## (11-20)-cut slab of B4 (wurtzite, P63mc) ZnO with 8 cationic layers and vacuum on both sides, no adsorbates
PBEsol on r2SCAN+rVV10 geometries results
remark: not checked against measurements
surface energy (mean of both faces): 1.05 J/m2
E_rel (ref. bulk WZ, P63mc): 237.8 meV per cation
size of the vacuum-level shift from one face to the other: 0.01 eV

## free-standing (0001) film of 4 cation layers cut from hexagonal (P-3m1) La2O3, Miller indices referred to a 3.9 × 3.9 × 6.1 Å cell, under +2% biaxial strain, clean surfaces
LDA on r2SCAN+rVV10 geometries results
remark: not checked against measurements
surface energy (mean of both faces, relative to the equally strained crystal): 1.05 J/m2
energy relative to the bulk hexagonal (P-3m1) phase without strain: 501 meV per cation
energy of the equally strained crystal that it was cut from relative to the bulk hexagonal (P-3m1) phase without strain: 46.4 meV per cation
size of the vacuum-level shift from one face to the other: 0.00 eV

## vacuum-separated ZrO2 (011) slab containing 8 cation layers and constructed from the monoclinic structure (space group P21/c), 1 H2O(ads) per side per cell, cell area 38 Å²
PBEsol on r2SCAN+rVV10 geometries results
remark: the same calculation in r2SCAN+rVV10 missed its lab check
surface energy (mean of both faces, relative to the crystal and free H2O at 0 K): 0.65 J/m2
E_ads per H2O on the clean slab (negative if exothermic): -1.982 eV

## free-standing (001) slab of polar orthorhombic (Pca21) HfO2 with 4 cation layers, P ∥ c, F⁻(ads) on the P+ face and substitutional F_O on the P− face, 1 of each per 26 Å² cell
r2SCAN on r2SCAN+rVV10 geometries results
remark: not checked against measurements
surface energy (mean of both faces, relative to the crystal and free HF and H2O at 0 K): 1.14 J/m2
energy above the monoclinic bulk (space group P21/c), with HF and H2O referenced to the free molecules at 0 K: 527.2 meV per cation
E(parent bulk) − E(monoclinic P21/c bulk): 61.7 meV per cation
E_vac(P+ face) − E_vac(P− face): -1.09 eV

## T-phase (P42/nmc) Hf0.5Zr0.5O2 (110) film with 6 layers of metal ions and vacuum on both sides, indexed on a 3.6 × 3.6 × 5.2 Å cell, Hf and Zr in alternate planes, in-plane lattice relaxed, with areas as cut, bare
r2SCAN on r2SCAN+rVV10 geometries results
remark: not checked against measurements
surface energy (mean of both faces): 1.86 J/m2
relative energy ΔE referenced to monoclinic P21/c bulk: 621.0 meV per cation
E(parent bulk) − E(monoclinic P21/c bulk): 114.1 meV per cation
size of the vacuum-level shift from one face to the other: 0.01 eV

## tetragonal CuAl2 intermetallic (space group I4/mcm, no. 140), (100) facet, outer planes as cut: Cu2/Al2/Al2/Cu2 at depths of 0.0/1.0/2.1/3.0 Å, axes: 6.0 × 6.0 × 4.9 Å
optB88-vdW//rev-vdW-DF2 results
remark: not checked against measurements
surface energy (at mid-range chemical potentials): 1.61 J/m2

## free-standing TiO2(101) thin film (rutile, P42/mnm, 6 cation layers), 2×1 lateral supercell (A = 50 Å²), top and bottom surfaces each carrying 1 NH3
one-shot HSE06 on r2SCAN+rVV10 orbitals and geometries results
remark: not checked against measurements
surface energy (mean of both faces, relative to the crystal and free NH3 at 0 K): 0.71 J/m2
E_ads per NH3 on the clean slab (negative if exothermic): -1.224 eV

## cobalt silicide CoSi2, (375) facet, CaF2 type, unreconstructed, vicinal of (111), intact Si-Co-Si terrace layer, 3rd lowest-energy edge (PBEsol, midpoint μ), min. CN = 4 at Co, ΔN_Si = −1 per period vs. bulk + terraces
RPBE on rescaled PBEsol geometries results
remark: not checked against measurements
surface energy (chemical potentials midway between the pure elements' limits): 1.69 J/m2

## orthorhombic nickel silicide NiSi(102) slab (space group Pnma, no. 62), outer planes as cut: Ni/Si/Ni/Si2 at depths of 0.0/0.5/0.6/0.9 Å, axes: 5.2 × 3.4 × 5.6 Å
r2SCAN+rVV10//rev-vdW-DF2 results
remark: not checked against measurements
surface energy: 2.34 J/m2

## orthorhombic scandium silicide ScSi(021) slab (space group Cmcm, no. 63), outer planes as cut: Sc/Si/Si/Sc at depths of 0.0/1.1/1.6/2.8 Å, axes: 4.0 × 9.9 × 3.7 Å
RPBE//rev-vdW-DF2 results
remark: not checked against measurements
surface energy: 1.71 J/m2

## cubic RuAl intermetallic (space group Pm-3m, no. 221), (3 -1 1) free surface, unreconstructed, vicinal to Al-ended (100), second lowest-energy edge termination in PBEsol at midway chemical potentials, whose least coordinated atom is Al with 4 neighbours, with 1 more Al atom per period than the crystal and its terraces would have
RPBE on rescaled PBEsol geometries results
remark: not checked against measurements
surface energy (chemical potentials midway between the pure elements' limits): 1.97 J/m2

## a free-standing (100) film of 6 cation layers cut from rock salt (Fm-3m) GaN, bare
r2SCAN on r2SCAN+rVV10 geometries results
remark: not checked against measurements
surface energy (mean of both faces): 1.09 J/m2
E_rel (ref. bulk WZ, P63mc): 1131.6 meV per cation
energy of the crystal that it was cut from relative to the bulk wurtzite (P63mc) phase: 929.5 meV per cation
size of the vacuum-level shift from one face to the other: 0.00 eV